DFT results

## clean Al(100) surface after addition of 3.1 O/nm², recoil ejection of O from the surface, individual trajectory of oxygen recoiling perpendicularly outward from the very top of the slab, initial kinetic energy 10.07 eV, 3 O–Al bonds to the surface, 0 K, 1.27 nm² cell
r2SCAN molecular dynamics results
O height change z(57.08 fs) − z(0): 3.52 Å
O height change z(71.85 fs) − z(0): 4.03 Å
O height change z(88.15 fs) − z(0): 4.54 Å